Relaxed structures from a DFT study of a Si dangling bond (backed by three Si) near the interface of Al2O3 on Si(001)

They can include metastable forms and reference structures, such as a clean host or a free molecule. Learned potentials proposed many of the starting structures, and made any amorphous part.

A reaction's end (Al54H4O93Si104, charge +1, net moment 1 μB), relaxed in HSE06:
255
Lattice="10.8885 0 0 0 10.8885 0 0.0498 0.3116 31.9149" pbc="T T T"
O 1.424 4.23 0.09
O 4.012 7.093 0.134
Si 0.217 5.29 0.541
Si 5.09 5.926 0.534
Si 5.996 10.425 0.503
Si 8.364 2.582 0.551
Si 10.687 0.458 0.679
Si 2.542 3.182 0.722
Si 3.018 8.251 0.731
Si 7.726 8.766 0.663
Si 6.858 1.338 1.841
Si 1.365 6.957 1.821
Si 9.544 4.168 1.888
Si 6.785 6.978 1.851
Si 9.486 9.708 1.889
Si 1.412 1.552 1.984
Si 4.097 4.342 1.987
Si 4.297 9.679 2.005
Si 2.831 0.156 3.242
Si 5.508 2.84 3.152
Si 8.187 5.595 3.171
Si 0.022 8.32 3.178
Si 10.878 2.863 3.335
Si 2.699 5.66 3.316
Si 8.197 0.143 3.35
Si 5.528 8.273 3.38
Si 6.844 4.218 4.546
Si 4.147 1.542 4.598
Si 1.373 4.252 4.646
Si 9.545 6.963 4.561
Si 1.408 9.675 4.553
Si 9.552 1.505 4.688
Si 4.094 6.962 4.676
Si 6.872 9.648 4.705
Si 5.483 5.563 5.95
Si 0.063 0.129 5.965
Si 5.481 0.164 5.989
Si 2.763 2.879 5.967
Si 8.182 2.897 5.984
Si 0.011 5.621 5.974
Si 2.739 8.342 5.986
Si 8.238 8.289 6.015
Si 1.406 1.502 7.325
Si 6.842 1.524 7.35
Si 4.125 4.231 7.321
Si 9.552 4.251 7.336
Si 6.839 6.926 7.329
Si 1.389 6.971 7.338
Si 4.107 9.69 7.34
Si 9.602 9.672 7.337
Si 2.749 0.147 8.71
Si 8.231 0.151 8.688
Si 0.029 2.866 8.683
Si 5.472 2.888 8.699
Si 2.772 5.597 8.68
Si 8.201 5.595 8.714
Si 0.051 8.33 8.713
Si 5.48 8.31 8.684
Si 4.117 1.514 10.03
Si 1.401 4.233 10.019
Si 9.562 6.984 10.044
Si 6.866 9.67 10.027
Si 9.569 1.51 10.077
Si 6.844 4.231 10.06
Si 4.132 6.945 10.057
Si 1.393 9.68 10.087
Si 5.521 0.18 11.361
Si 2.74 2.853 11.388
Si 8.175 2.861 11.439
Si 0.043 5.614 11.365
Si 5.529 5.614 11.443
Si 2.763 8.298 11.421
Si 8.21 8.325 11.438
Si 0.026 0.144 11.474
Si 4.16 4.177 12.688
Si 9.54 4.293 12.696
Si 4.186 9.691 12.664
Si 1.401 1.521 12.803
Si 6.827 1.488 12.825
Si 1.38 6.934 12.769
Si 6.902 6.965 12.843
Si 9.518 9.689 12.843
Si 2.816 5.522 14.014
Si 10.836 2.942 14.06
Si 5.53 8.427 14.106
Si 2.861 10.997 14.061
Si 5.448 2.866 14.172
Si 8.276 5.573 14.226
Si 10.878 8.275 14.161
Si 8.146 0.152 14.273
Si 4.161 6.963 15.249
Si 1.442 9.673 15.347
Si 1.439 4.183 15.356
Si 9.492 1.655 15.512
Si 6.838 4.196 15.525
Si 4.101 1.476 15.556
Si 9.601 6.943 15.67
Si 6.769 9.693 15.709
Si 0.457 0.596 16.404
Si 2.149 2.277 16.573
Si 5.7 5.905 16.649
Si 2.68 8.137 16.613
Si 0.522 5.803 16.763
Si 7.982 8.109 17.027
Si 5.597 0.442 17.105
Si 7.954 2.727 17.053
O 1.572 7.02 17.11
O 6.858 6.921 17.253
O 6.967 1.388 17.502
H 0.134 0.292 17.823
H 4.929 5.351 17.776
O 3.596 8.705 17.793
O 2.181 2.352 18.226
O 0.447 5.045 18.203
O 8.53 8.762 18.382
O 8.291 3.355 18.47
O 5.194 0.381 18.726
Al 1.615 0.852 19.303
Al 1.056 3.627 19.264
O 1.489 10.034 19.274
Al 7.029 0.883 19.426
Al 3.742 8.256 19.456
O 8.785 0.606 19.606
O 2.492 4.663 19.617
O 5.441 7.605 19.605
O 0.34 2.046 19.676
O 5.397 4.707 19.826
Al 1.162 6.043 19.778
O 7.918 5.61 19.866
Al 8.65 9.627 19.937
O 2.248 7.474 19.985
Al 6.256 6.146 20.065
O 10.694 7.202 20.1
Al 7.646 3.774 20.159
O 6.584 2.302 20.309
O 6.91 10.153 20.296
Al 4.444 0.207 20.422
Al 0.86 8.783 20.357
O 2.901 1.053 20.509
Al 9.835 1.592 20.636
Al 3.901 4.424 20.596
O 0.259 4.674 20.57
Al 9.127 6.622 20.714
O 4.292 9.399 20.686
O 10.174 9.624 20.805
Al 6.032 8.709 20.973
O 8.086 8.103 21.083
O 9.074 3.121 21.161
O 4.141 3.028 21.638
O 6.114 6.618 21.799
O 5.247 0.727 21.914
O 10.629 0.921 22.038
O 3.416 5.496 22.019
Al 2.812 1.91 22.065
Al 5.86 2.497 22.07
O 6.939 4.055 22.052
O 1.382 9.2 22.111
Al 10.452 4.43 22.156
O 9.093 5.68 22.236
O 1.534 3.125 22.374
Al 10.646 10.027 22.52
O 6.228 9.138 22.733
Al 4.664 6.464 22.768
O 7.374 1.668 22.904
Al 8.212 8.441 22.892
Al 6.677 10.929 22.915
Al 8.335 3.117 22.971
Al 2.183 4.644 22.991
O 0.73 5.605 23.053
Al 7.233 5.57 23.108
O 10.002 8.299 23.18
O 8.36 10.214 23.248
O 2.174 0.889 23.328
O 3.992 7.965 23.259
O 10.08 3.156 23.439
Al 2.435 8.765 23.411
Al 0.431 1.788 23.518
O 5.304 2.728 23.969
O 5.499 5.56 23.991
Al 10.914 6.99 23.951
O 7.662 7.145 23.959
O 10.749 10.823 24.241
O 7.971 4.346 24.307
Al 4.987 9.177 24.279
O 2.998 4.137 24.446
O 5.741 10.825 24.495
O 1.475 7.839 24.575
Al 4.764 4.197 24.714
O 3.211 9.759 24.712
Al 9.138 10.477 24.838
Al 2.162 0.438 25.084
Al 5.094 1.42 25.092
O 1.058 2.048 25.295
O 10.276 6.145 25.358
Al 8.886 5.062 25.593
O 5.717 8.289 25.645
O 3.462 1.567 25.681
Al 7.406 7.679 25.65
O 8.563 9.04 25.693
Al 2.342 3.138 25.854
O 8.551 0.59 26.191
Al 2.01 8.433 26.201
O 7.738 6.098 26.441
O 1.455 10.219 26.438
O 4.515 4.34 26.487
O 5.886 2.007 26.57
O 1.864 4.883 26.608
O 9.88 4.223 26.813
O 3.48 7.432 26.755
Al 0.287 5.743 26.924
Al 3.421 5.701 27.065
Al 7.363 1.362 27.191
O 0.81 7.516 27.184
Al 5.202 8.111 27.419
Al 8.239 9.755 27.353
O 2.775 2.87 27.719
Al 4.749 2.863 27.689
O 7.262 8.285 27.664
Al 0.425 10.861 27.743
O 9.95 9.726 27.942
Al 9.681 2.981 27.997
O 7.974 2.644 28.179
Al 7.63 6.587 28.165
O 7.067 10.88 28.228
O 10.632 1.525 28.328
O 5.67 6.541 28.26
O 4.703 9.419 28.387
O 9.446 6.892 28.536
Al 10.649 8.137 28.477
O 0.517 5.231 28.687
O 4.451 1.351 28.792
Al 1.92 4.199 28.794
O 3.339 5.272 28.837
O 1.808 10.952 28.941
Al 2.723 1.546 28.951
O 5.622 3.778 28.963
Al 5.469 10.746 29.129
O 7.975 5.226 29.291
Al 5.018 5.4 29.415
Al 7.306 3.638 29.533
Al 9.823 5.413 29.621
O 9.908 3.511 29.685
O 1.663 2.717 29.862
O 0.559 8.609 29.878
Al 10.879 2.087 30.161
Al 1.402 9.956 30.38
O 5.709 10.902 30.852
O 0.405 0.457 31.039
O 5.515 5.573 31.039
O 7.537 3.174 31.163
O 10.289 6.006 31.18
H 8.201 8.694 31.201
O 2.592 9.617 31.531
H 3.387 2.854 31.557
O 9.783 1.999 31.899

A reaction's end (Al54H4O93Si104, charge +1, net moment 1 μB), relaxed in HSE06:
255
Lattice="10.8885 0 0 0 10.8885 0 0.0498 0.3116 31.9149" pbc="T T T"
O 1.434 4.234 0.079
O 4.015 7.089 0.133
Si 0.225 5.29 0.541
Si 5.094 5.924 0.537
Si 5.997 10.425 0.502
Si 8.367 2.58 0.553
Si 10.689 0.451 0.684
Si 2.546 3.183 0.724
Si 3.022 8.248 0.731
Si 7.726 8.765 0.664
Si 6.86 1.337 1.843
Si 1.369 6.956 1.824
Si 9.55 4.166 1.888
Si 6.788 6.976 1.853
Si 9.486 9.705 1.893
Si 1.415 1.551 1.982
Si 4.1 4.341 1.99
Si 4.299 9.679 2.004
Si 2.834 0.156 3.242
Si 5.51 2.838 3.155
Si 8.191 5.593 3.17
Si 0.024 8.318 3.181
Si 10.881 2.86 3.335
Si 2.702 5.659 3.319
Si 8.198 0.141 3.353
Si 5.53 8.273 3.38
Si 6.846 4.217 4.548
Si 4.149 1.541 4.602
Si 1.375 4.25 4.649
Si 9.547 6.96 4.565
Si 1.41 9.675 4.555
Si 9.554 1.504 4.691
Si 4.096 6.962 4.678
Si 6.873 9.646 4.709
Si 5.484 5.564 5.948
Si 0.065 0.128 5.964
Si 5.483 0.163 5.989
Si 2.764 2.878 5.968
Si 8.184 2.895 5.983
Si 0.013 5.617 5.973
Si 2.74 8.341 5.982
Si 8.237 8.287 6.014
Si 1.407 1.502 7.33
Si 4.128 4.23 7.324
Si 9.552 4.248 7.339
Si 6.84 6.923 7.333
Si 1.391 6.971 7.337
Si 4.108 9.687 7.341
Si 9.603 9.669 7.34
Si 6.844 1.524 7.353
Si 2.752 0.144 8.703
Si 8.234 0.15 8.682
Si 0.027 2.863 8.68
Si 5.475 2.889 8.694
Si 2.772 5.598 8.671
Si 8.201 5.591 8.71
Si 0.05 8.325 8.709
Si 5.48 8.309 8.681
Si 4.119 1.513 10.025
Si 1.396 4.238 10.015
Si 9.561 6.979 10.046
Si 6.868 9.671 10.028
Si 9.565 1.508 10.083
Si 6.846 4.231 10.067
Si 4.132 6.942 10.057
Si 1.391 9.679 10.084
Si 5.529 0.187 11.349
Si 2.74 2.857 11.36
Si 8.174 2.857 11.439
Si 0.03 5.602 11.362
Si 5.53 5.616 11.433
Si 2.758 8.298 11.406
Si 8.21 8.322 11.428
Si 0.028 0.14 11.465
Si 4.195 9.685 12.644
Si 4.16 4.168 12.675
Si 9.538 4.277 12.719
Si 1.399 1.536 12.784
Si 6.83 1.484 12.836
Si 1.381 6.924 12.755
Si 6.905 6.965 12.843
Si 9.518 9.685 12.847
Si 2.898 0.156 14.008
Si 2.795 5.493 13.977
Si 10.843 2.916 14.077
Si 10.839 8.211 14.149
Si 5.554 8.455 14.08
Si 5.441 2.863 14.16
Si 8.26 5.564 14.222
Si 8.149 0.146 14.279
Si 1.262 9.859 15.148
Si 4.187 6.938 15.156
Si 1.431 4.189 15.366
Si 6.805 4.204 15.536
Si 4.093 1.488 15.569
Si 9.447 1.675 15.551
Si 9.559 6.929 15.7
Si 6.763 9.7 15.724
Si 0.442 0.696 16.409
H 2.067 9.317 16.377
Si 2.17 2.317 16.596
Si 5.673 5.911 16.643
Si 0.482 5.788 16.747
Si 2.822 7.923 16.683
Si 7.949 8.111 17.033
Si 5.589 0.448 17.103
Si 7.918 2.753 17.058
O 1.538 7.032 17.078
O 6.817 6.928 17.268
O 6.947 1.401 17.514
H 4.845 5.396 17.75
O 3.68 8.575 17.834
O 2.231 2.4 18.25
O 0.448 5.063 18.205
O 8.509 8.756 18.389
O 8.281 3.366 18.474
O 5.178 0.373 18.725
O 1.405 10.069 19.168
Al 1.621 0.878 19.272
Al 1.056 3.647 19.26
Al 7.025 0.892 19.421
Al 3.773 8.215 19.523
O 8.78 0.609 19.591
O 0.326 2.054 19.615
O 2.483 4.698 19.633
O 5.462 7.595 19.66
O 5.388 4.718 19.815
Al 1.145 6.057 19.793
O 7.927 5.605 19.879
Al 8.642 9.636 19.928
O 2.231 7.499 19.98
Al 6.271 6.131 20.103
O 10.685 7.219 20.096
Al 7.657 3.768 20.165
O 6.581 2.305 20.311
Al 0.841 8.816 20.32
O 6.907 10.164 20.299
Al 4.446 0.209 20.426
O 2.882 1.023 20.511
Al 9.842 1.591 20.613
Al 3.899 4.431 20.597
O 0.241 4.681 20.564
Al 9.127 6.626 20.726
O 4.296 9.402 20.703
O 10.163 9.635 20.797
Al 6.056 8.72 20.99
O 8.077 8.108 21.093
O 9.079 3.112 21.16
O 4.135 3.019 21.619
O 6.132 6.592 21.834
O 5.246 0.728 21.918
O 10.651 0.929 22.012
O 3.43 5.498 22.025
Al 2.8 1.911 22.055
Al 5.858 2.497 22.073
O 6.942 4.052 22.053
O 1.388 9.226 22.081
Al 10.461 4.424 22.161
O 9.103 5.679 22.245
O 1.531 3.138 22.348
Al 10.645 10.036 22.509
O 6.229 9.14 22.745
Al 4.672 6.462 22.793
O 7.374 1.669 22.907
Al 8.219 8.442 22.904
Al 6.678 10.933 22.921
Al 8.339 3.114 22.972
Al 2.189 4.644 22.989
O 0.739 5.609 23.046
Al 7.236 5.567 23.122
O 10.011 8.304 23.17
O 8.363 10.218 23.241
O 2.173 0.904 23.331
O 3.99 7.968 23.256
O 10.084 3.149 23.439
Al 2.433 8.781 23.393
Al 0.426 1.778 23.522
Al 10.915 6.99 23.947
O 5.301 2.726 23.965
O 5.501 5.557 24.018
O 7.672 7.145 23.97
O 10.738 10.842 24.224
O 7.976 4.34 24.309
Al 4.984 9.182 24.282
O 3 4.122 24.435
O 5.745 10.829 24.501
O 1.473 7.855 24.56
Al 4.76 4.19 24.722
O 3.215 9.774 24.694
Al 9.132 10.491 24.835
Al 2.172 0.449 25.09
Al 5.096 1.424 25.097
O 1.06 2.049 25.298
O 10.276 6.144 25.352
Al 8.886 5.062 25.596
O 5.713 8.289 25.643
O 3.467 1.575 25.695
Al 7.406 7.682 25.66
O 8.558 9.051 25.684
Al 2.335 3.151 25.863
O 8.551 0.603 26.186
Al 2.002 8.432 26.196
O 7.737 6.095 26.442
O 1.454 10.22 26.43
O 4.499 4.336 26.492
O 5.889 2.018 26.571
O 1.862 4.898 26.571
O 9.883 4.222 26.813
O 3.474 7.434 26.753
Al 0.29 5.737 26.92
Al 3.405 5.7 27.068
Al 7.365 1.37 27.192
O 0.804 7.514 27.174
Al 5.195 8.109 27.417
Al 8.238 9.759 27.35
O 2.756 2.882 27.733
Al 4.742 2.864 27.692
O 7.268 8.283 27.654
Al 0.427 10.86 27.745
O 9.949 9.725 27.933
Al 9.686 2.981 28.001
O 7.977 2.648 28.183
Al 7.63 6.585 28.167
O 7.065 10.882 28.222
O 10.631 1.522 28.333
O 5.669 6.544 28.261
O 4.705 9.423 28.38
O 9.448 6.886 28.531
Al 10.647 8.136 28.471
O 0.525 5.226 28.683
O 4.445 1.353 28.785
Al 1.92 4.194 28.846
O 3.333 5.275 28.842
O 1.809 10.947 28.938
Al 2.717 1.545 28.956
O 5.619 3.78 28.962
Al 5.467 10.748 29.129
O 7.976 5.226 29.293
Al 5.017 5.403 29.418
Al 7.303 3.64 29.537
Al 9.827 5.412 29.622
O 9.916 3.513 29.686
O 1.661 2.704 29.885
O 0.563 8.607 29.865
Al 10.87 2.08 30.176
Al 1.403 9.951 30.381
O 5.711 10.906 30.848
O 0.403 0.446 31.041
O 5.519 5.572 31.039
O 7.542 3.171 31.163
O 10.3 6.008 31.176
H 8.202 8.694 31.201
O 2.597 9.607 31.524
H 3.397 2.858 31.559
O 9.787 1.994 31.894
